DFT results

monoclinic hafnium oxide, substitutional As impurity at the O site (As(O)), charge +2, spin 1/2, on the O site with 3 Hf at a mean 2.08 Å, about C1 symmetry, nucleus: O with 4 Hf at 2.05 to 2.29 Å, 2.54 Å from the atom with the most spin
functional: hybrid DFT (HSE06)
remark: this charge is never the stable one
l = 1 component of the spin population in the atom's PAW sphere: 0.019 electrons

beta-silicon nitride, Mg-O pair (Mg(Si)–O(N)), charge 0, spin 1/2, on the N site with 3 Si at a mean 1.74 Å, about C1 symmetry, nucleus: N with 3 Si at 1.74 to 1.76 Å, 2.79 Å from the atom with the most spin
functional: hybrid DFT (HSE06)
l = 1 component of the spin population in the atom's PAW sphere: 0.058 electrons

alpha-quartz silica [P3221], Ga-N pair (Ga(Si)–N(O)), charge -1, spin 1/2, about C1 symmetry, nucleus: O with 2 Si at 1.60 to 1.62 Å, 2.68 Å from the atom with the most spin
functional: hybrid DFT (HSE06)
l = 1 component of the spin population in the atom's PAW sphere: 0.005 electrons

wurtzite zinc oxide [P63mc], N-vacancy pair (N(O)–Va(O)), charge 0, spin 1/2, about Cs symmetry, nucleus: O with 4 Zn at 1.94 to 1.99 Å, 1.94 Å from the atom with the most spin, mean of 2 alike, the lower in isotropic coupling's size of 2 such
functional: hybrid DFT (HSE06)
remark: this charge is never the stable one
l = 1 component of the spin population in the atom's PAW sphere: 0.016 electrons

cubic gallium arsenide, substitutional O impurity at the As site (O(As)), charge 0, spin 1/2, about C3v symmetry, nucleus: O with 3 Ga at 2.01 Å, part of the defect, 3.03 Å from the atom with the most spin
functional: hybrid DFT (HSE06)
remark: this charge is never the stable one
l = 1 component of the spin population in the atom's PAW sphere: 0.026 electrons

magnesium oxide [Fm-3m], vacant Mg site (Va(Mg)), charge 0, spin 1, about D4h symmetry, nucleus: O with 5 Mg at 2.14 to 2.23 Å, with the most spin, mean of 2 alike
functional: hybrid DFT (HSE06)
remark: HSE06, which gave the structure, may spread the hole too far
l = 1 component of the spin population in the atom's PAW sphere: 0.627 electrons

wurtzite aluminum nitride [P63mc], substitutional As impurity at the N site (As(N)), charge +3, spin 1/2, about C1 symmetry, nucleus: N with 4 Al at 1.83 to 1.92 Å, 3.19 Å from the atom with the most spin, mean of 2 alike
functional: hybrid DFT (HSE06)
l = 1 component of the spin population in the atom's PAW sphere: 0.056 electrons

rutile titanium dioxide, substitutional Cu impurity at the Ti site (Cu(Ti)), charge +2, spin 5/2, about C1 symmetry, nucleus: O with 3 Ti at 1.92 to 2.09 Å, 3.49 Å from the atom with the most spin, mean of 2 alike
functional: hybrid DFT (HSE06)
remark: a lower, rearranged state exists
l = 1 component of the spin population in the atom's PAW sphere: 0.058 electrons

wurtzite GaN [P63mc], Al on Ga's site next to a vacancy of Ga, charge -2, spin 1/2, about C1 symmetry, nucleus: N with 3 Ga at 1.92 to 1.93 Å, with the most spin
functional: hybrid DFT (HSE06)
l = 1 component of the spin population in the atom's PAW sphere: 0.543 electrons

α-alumina [R-3c], substitutional Ga impurity at the Al site (Ga(Al)), charge -1, spin 1/2, about C3 symmetry, nucleus: O with 3 Al at 1.81 to 1.92 Å, 2.26 Å from the atom with the most spin, mean of 3 alike
functional: hybrid DFT (HSE06)
remark: this charge is never the stable one
l = 1 component of the spin population in the atom's PAW sphere: 0.024 electrons

zircon-type ZrSiO4, vacant Zr site (Va(Zr)), charge -3, spin 1/2, about Cs symmetry, nucleus: O with 1 Si at 1.69 Å and 1 Zr at 2.37 Å, with the most spin
functional: hybrid DFT (HSE06)
remark: this charge is never the stable one; the state is in doubt
l = 1 component of the spin population in the atom's PAW sphere: 0.698 electrons

bixbyite In2O3 [Ia-3], N on O's site next to interstitial F, charge -1, spin 1/2, about C1 symmetry, nucleus: O with 4 In at 2.13 to 2.23 Å, 2.87 Å from the atom with the most spin
functional: hybrid DFT (HSE06)
remark: a lower, rearranged state exists
l = 1 component of the spin population in the atom's PAW sphere: 0.035 electrons

ordered Hf0.5Zr0.5O2 [Pc], vacancy-H pair (Va(O)–H(i)), polar orthorhombic phase, Hf and Zr in alternate (001) planes, charge -2, spin 1/2, on the O site with 1 Hf and 2 Zr at a mean 2.11 Å, about C1 symmetry, nucleus: O with 1 Hf at 2.09 Å and 2 Zr at 2.10 to 2.13 Å, 3.59 Å from the atom with the most spin
functional: hybrid DFT (HSE06)
l = 1 component of the spin population in the atom's PAW sphere: 0.014 electrons

3C-silicon carbide, N-vacancy pair (N(C)–Va(Si)), 3C polytype, charge 0, spin 3/2, about C3v symmetry, nucleus: N with 3 Si at 1.78 Å, part of the defect, 3.45 Å from the atom with the most spin
functional: hybrid DFT (HSE06)
remark: a state with opposed spins is lower; not HSE06's ground state
l = 1 component of the spin population in the atom's PAW sphere: 0.038 electrons

beta-gallium oxide [C2/m], vacant Ga site (Va(Ga)), charge -2, spin 1/2, on the Ga site with 4 O at a mean 1.84 Å, about Cs symmetry, nucleus: O with 2 Ga at 1.98 Å, with the most spin
functional: hybrid DFT (HSE06)
remark: the state is in doubt
l = 1 component of the spin population in the atom's PAW sphere: 0.733 electrons

monoclinic zirconia, vacant O site (Va(O)), charge +1, spin 1/2, on the O site with 3 Zr at a mean 2.09 Å, about C1 symmetry, nucleus: O with 3 Zr at 2.04 to 2.19 Å, 3.78 Å from the atom with the most spin
functional: hybrid DFT (HSE06)
l = 1 component of the spin population in the atom's PAW sphere: 0.004 electrons